stannite Cu2HgSnTe4 was studied in r2SCAN, where its volume equals 30 Å^3/atom.